{"formula": "AgI", "sg": "Fm-3m", "xc": "r²SCAN", "Voigt–Reuss–Hill shear modulus [GPa]": 11.85, "E_VRH [GPa]": 32.30, "C11 [GPa]": 57.54, "C12 [GPa]": 29.88, "C44 [GPa]": 10.69, "maximum zone-centre phonon frequency ω_max of the modelled cell [cm⁻¹]": 102.4, "experimental value": "AgI (β, P63mc): shear modulus = 4.4 GPa, Young's modulus = 12 GPa"}
{"formula": "CoPdAg2In", "sg": "P3m1, no. 156", "xc": "PBEsol", "mean density of states in a window of roughly ±0.2 eV centred on E_F [states/eV per atom]": 1.065, "spin polarisation in the vicinity of the Fermi level [%]": -63.55, "maximum site-projected spin moment [Bohr magnetons]": 1.821}